{"compound": "Te", "system": "(10-11) surface slab, around 10 Å in thickness", "method": "DFT (LDA)", "vacuum work function [eV]": 4.64}